DFT results

| crystal | space group | system | theory | remark | result |
|---|---|---|---|---|---|
| H_i near the interfaces of the Hf0.5Zr0.5O2/SiO2/Si(001) stack | - | interface 1 (upper (001) face of Si, against SiO2), 6.5 Å deep in Si, 2 bonded Si neighbours when charged +1, 1 when charged -1 | hybrid DFT (HSE06) | one site in one model; a metastable level; its depth differs with its charge; this method missed its lab check | transition level above valence band of Si (+1/0) 0.91 eV; transition level below conduction band of Si (+1/0) 0.22 eV; transition level above valence band of amorphous SiO2 (+1/0) 4.88 eV; transition level below conduction band of amorphous SiO2 (+1/0) 2.59 eV; transition level above valence band of amorphous Hf0.5Zr0.5O2 (+1/0) 4.02 eV; transition level below conduction band of amorphous Hf0.5Zr0.5O2 (+1/0) 1.29 eV |
| cubic AsB | F-43m | N_i center | hybrid DFT (HSE06) | a lower state may be missing; this method missed its lab check | transition level above valence band (+1/0) 0.66 eV; transition level below conduction band (+1/0) 1.17 eV; transition level above valence band (0/-1) 0.97 eV; transition level below conduction band (0/-1) 0.85 eV |
| Fe | Im-3m | (110) cleavage with Sb replacing Fe atoms at the fracture plane, 1 Sb per 4 primitive in-plane unit cells (planar density 4.55 × 10¹⁴ cm⁻²), electrically neutral cell, fracture plane between layers initially 1.97 Å apart | r2SCAN+rVV10 on rescaled PBEsol geometries | not checked against measurements | relaxed work of separation (both faces together) 4.13 J/m² |
| combined attack of HF(aq) and H3O⁺(aq) that cleaves the Si–N bond in silicon nitride modeled as the cluster Si(NHSiH3)(OH)2-NHSiH3 | - | associative alternative to the most favorable pathway found, 1 M etchant as a preformed complex, 3 added explicit waters | LC-ωPBE-D3(BJ)/SMD//B3LYP-D4 | this method missed its lab check; rough, as a constrained structure stands in for a saddle; ωB97M-V's Si-N barriers are far below those from measured etch rates | Gibbs energy barrier at 25 °C (largest rise from the reactants or any minimum reached first) 41.3 kJ/mol |